{"compound": "Fe₂P₂O₇·2H₂O", "space_group": "#14", "method": "r2SCAN+U shifted to the HSE06 gap", "refractive index at 589 nm (at 49° from a)": 1.66, "refractive index at 589 nm (along b)": 1.67, "refractive index at 589 nm (at 11° from c)": 1.67}
{"compound": "titanite-type NaFe(AsO₄)F", "method": "r2SCAN+U shifted to the HSE06 gap", "refractive index at 589 nm (along c)": 1.76, "refractive index at 589 nm (along b)": 1.85, "refractive index at 589 nm (perpendicular to the bc plane)": 1.85}
{"compound": "C10H3Br2Cl2IN2", "space_group": "P1", "method": "r2SCAN+rVV10 shifted to the HSE06 gap", "refractive index at 589 nm (nearly perpendicular to the bc plane)": 1.86, "refractive index at 589 nm (at 7° from b)": 1.98, "refractive index at 589 nm (at 4° from c)": 2.02}
{"compound": "CoVO₄", "space_group": "#12", "method": "r2SCAN+U shifted to the HSE06 gap", "refractive index at 589 nm (at 32° from c)": 2.57, "refractive index at 589 nm (along b)": 2.66, "refractive index at 589 nm (at 50° from a)": 2.79}
{"compound": "AcTiO₃Cl", "space_group": "#12", "method": "r2SCAN shifted to the HSE06 gap", "refractive index at 589 nm (along b)": 1.99, "refractive index at 589 nm (at 52° from c)": 2.01, "refractive index at 589 nm (at 36° from a)": 2.05}
{"compound": "C₄H₉NO₃", "space_group": "#19", "method": "r2SCAN+rVV10 shifted to the HSE06 gap", "refractive index at 589 nm (along a)": 1.65, "refractive index at 589 nm (along b)": 1.55, "refractive index at 589 nm (along c)": 1.61}
{"compound": "CsTl₃(SeO₃)₂", "space_group": "#147", "method": "r2SCAN shifted to the HSE06 gap", "refractive index at 589 nm (across c)": 2.09, "refractive index at 589 nm (along c)": 2.02}
{"compound": "Ba₂Cu₂NiF₁₂", "space_group": "#2", "method": "r2SCAN+U shifted to the HSE06 gap", "refractive index at 589 nm (along a)": 1.05, "refractive index at 589 nm (at 45° from c)": 1.35, "refractive index at 589 nm (at 25° from b)": 1.83}
{"compound": "RbRhF₄", "space_group": "#140", "method": "r2SCAN shifted to the HSE06 gap", "refractive index at 589 nm (across c)": 1.84, "refractive index at 589 nm (along c)": 1.67}
{"compound": "Ac₂PbAt₂", "space_group": "#166", "method": "r2SCAN+rVV10 shifted to the HSE06 gap", "refractive index at 589 nm (across c)": 2.99, "refractive index at 589 nm (along c)": 3.56}
{"compound": "EuGeS₃", "space_group": "#2", "method": "r2SCAN+rVV10 shifted to the HSE06 gap", "refractive index at 589 nm (at 41° from b)": 2.82, "refractive index at 589 nm (at 37° from a)": 3.00, "refractive index at 589 nm (at 28° from c)": 3.12}
{"compound": "scheelite-type RbOsO₄", "method": "r2SCAN shifted to the HSE06 gap", "refractive index at 589 nm (across c)": 1.86, "refractive index at 589 nm (along c)": 1.94}
{"compound": "NaLi₂AsBr₆", "space_group": "#146", "method": "r2SCAN+rVV10 shifted to the HSE06 gap", "refractive index at 589 nm (across c)": 2.26, "refractive index at 589 nm (along c)": 2.25}
{"compound": "Cs4OsO6", "space_group": "R-3c", "method": "r2SCAN shifted to the HSE06 gap", "refractive index at 589 nm (across c)": 2.21, "refractive index at 589 nm (along c)": 2.28}
{"compound": "Na₃Nd(BO₃)₂", "space_group": "#14", "method": "r2SCAN shifted to the HSE06 gap", "refractive index at 589 nm (at 61° from c)": 1.64, "refractive index at 589 nm (along b)": 1.66, "refractive index at 589 nm (at 28° from a)": 1.67}
{"compound": "Rb₃La₃HfS₈", "space_group": "#166", "method": "r2SCAN+rVV10 shifted to the HSE06 gap", "refractive index at 589 nm (across c)": 2.34, "refractive index at 589 nm (along c)": 2.15}
{"compound": "C₁₄H₁₅NO₂", "space_group": "#2", "method": "r2SCAN+rVV10 shifted to the HSE06 gap", "refractive index at 589 nm (nearly perpendicular to the bc plane)": 1.58, "refractive index at 589 nm (at 44° from b)": 1.91, "refractive index at 589 nm (at 20° from c)": 2.17}
{"compound": "Rb₂MgSn", "space_group": "#63", "method": "r2SCAN shifted to the HSE06 gap", "refractive index at 589 nm (along a)": 2.17, "refractive index at 589 nm (along b)": 3.58, "refractive index at 589 nm (along c)": 3.86}
{"compound": "C₁₃H₁₄F₃NO₃", "space_group": "#4", "method": "r2SCAN+rVV10 shifted to the HSE06 gap", "refractive index at 589 nm (at 25° from a)": 1.60, "refractive index at 589 nm (along b)": 1.67, "refractive index at 589 nm (at 38° from c)": 1.71}
{"compound": "InBrCl₄", "space_group": "#15", "method": "r2SCAN+rVV10 shifted to the HSE06 gap", "refractive index at 589 nm (along b)": 1.68, "refractive index at 589 nm (at 16° from c)": 1.69, "refractive index at 589 nm (at 23° from a)": 2.26}
{"compound": "RbLiSeF₆", "space_group": "#149", "method": "r2SCAN shifted to the HSE06 gap", "refractive index at 589 nm (across c)": 1.59, "refractive index at 589 nm (along c)": 1.58}
{"compound": "AgCoInF₆", "space_group": "#163", "method": "r2SCAN+U shifted to the HSE06 gap", "refractive index at 589 nm (across c)": 1.56, "refractive index at 589 nm (along c)": 1.53}
{"compound": "Ba₂CoO₄", "space_group": "#14", "method": "r2SCAN+U shifted to the HSE06 gap", "refractive index at 589 nm (at 9° from c)": 2.08, "refractive index at 589 nm (nearly perpendicular to the bc plane)": 2.14, "refractive index at 589 nm (along b)": 2.16}
{"compound": "BiMgSc2O6", "space_group": "R3", "method": "r2SCAN shifted to the HSE06 gap", "refractive index at 589 nm (across c)": 2.43, "refractive index at 589 nm (along c)": 2.07}
{"compound": "manganese(II) fluorosulfate", "space_group": "#147", "method": "r2SCAN+U+rVV10 shifted to the HSE06 gap", "refractive index at 589 nm (across c)": 1.57, "refractive index at 589 nm (along c)": 1.51}
{"compound": "HgCN2", "space_group": "P21/c", "method": "r2SCAN+rVV10 shifted to the HSE06 gap", "refractive index at 589 nm (at 9° from c)": 1.82, "refractive index at 589 nm (along b)": 2.06, "refractive index at 589 nm (nearly perpendicular to the bc plane)": 2.60}
{"compound": "CuCm₂(SO₄)₂(TeO₃)₂", "space_group": "#2", "method": "r2SCAN shifted to the HSE06 gap", "refractive index at 589 nm (at 35° from c)": 1.77, "refractive index at 589 nm (at 58° from b)": 1.84, "refractive index at 589 nm (at 10° from a)": 1.86}
{"compound": "Sn₃GeTe₄", "space_group": "#160", "method": "r2SCAN+rVV10 shifted to the HSE06 gap", "refractive index at 589 nm (across c)": 4.25, "refractive index at 589 nm (along c)": 4.80}
{"compound": "Rb₃CaPb₂Br₉", "space_group": "#164", "method": "r2SCAN+rVV10 shifted to the HSE06 gap", "refractive index at 589 nm (across c)": 1.96, "refractive index at 589 nm (along c)": 1.97}
{"compound": "C11H8N2", "space_group": "Cc", "method": "r2SCAN+rVV10 shifted to the HSE06 gap", "refractive index at 589 nm (along b)": 1.74, "refractive index at 589 nm (at 4° from c)": 2.04, "refractive index at 589 nm (nearly perpendicular to the bc plane)": 2.30}
{"compound": "CsInSnBr₄", "space_group": "#107", "method": "r2SCAN+rVV10 shifted to the HSE06 gap", "refractive index at 589 nm (across c)": 2.41, "refractive index at 589 nm (along c)": 2.27}
{"compound": "Rb4CoO4", "space_group": "P-1", "method": "r2SCAN+U shifted to the HSE06 gap", "refractive index at 589 nm (at 22° from c)": 1.83, "refractive index at 589 nm (at 22° from a)": 1.84, "refractive index at 589 nm (at 45° from b)": 1.87}